* CuKMgSe2 (P2/c): MS-B86bl calculated band gap 2.5 eV